With vdW-DF-cx, we obtain for diamond (carbon) a theoretical E_gap of 4.09 eV. Experiment gives it a band gap of 5.4 eV (diamond, 300 K).
With PET-MAD-S 1.6+D3(BJ) (machine-learned potential), we obtain for TiSnSe4 in P3m1 a lowest zone-center optical phonon frequency (negative if imaginary) of 21.03 cm-1.
Calculations on NbPtSe4 in P2/m with DFT (PBE) (remark: doubtful: it includes the strain energy of another functional's geometry) yield a formation energy of -0.45 eV/atom.
Calculations on Ga2Al3P2As3 in Cm with DFT (r2SCAN) yield a theoretical E_gap of 1.78 eV.
With DFT (PBE), we obtain for Mn2AuZn in P4/mmm (under uniaxial strain of -0.75% in the [001] direction) a cell volume per atom of 15.2 Å^3/atom.
Calculations on Sc8InGaAl2N12 in P-1 (-4.5% equibiaxial strain in (001), other strain components zero) with DFT (PBE) (remark: without LO-TO splitting) yield a highest optical phonon frequency at Γ of 766 cm-1.
With DFT (r2SCAN), we obtain for tetragonal zirconium oxide sulfide (under uniaxial strain of -3% in the [110] direction) a lowest zone-center optical phonon frequency (negative if imaginary) of 165.4 cm-1.
Calculations on NaAgO in I4/mmm (I-4m2 symmetry prior to optimization) with DFT (PBEsol) (remark: without LO-TO splitting) yield a highest optical phonon frequency at Γ of 513 cm-1.